rev-vdW-DF2 gives Ru(CO)₄* → Ru(CO)₃* + CO* on Ru(0001) precovered with 9.8 H atoms/nm² (in-plane cell area 1.02 nm²) (remark: this method missed its lab check on clean surfaces' barriers) a transition-state energy referenced to the vapor-phase reactant of -3.38 eV.